Zr8C3ON3 in R-3m, No. 166 by r2SCAN meta-GGA → average net Bader charge per Zr atom 1.75 e, average net Bader charge per C atom -2.23 e, average net Bader charge per O atom -1.48 e, average net Bader charge per N atom -1.94 e